Formula	Space group	System	Theory	Ground-state partial charge on indium from Bader analysis [e]	Shift in the QTAIM atomic charge of In from its value in the defect-free crystal [e]
bixbyite In2O3	Ia-3	N on O's site next to interstitial H, charge 0, atom: In with 5 O at 2.14 to 2.28 Å and 1 N at 2.20 Å, 2.2 Å from the defect	r²SCAN	1.88	-0.05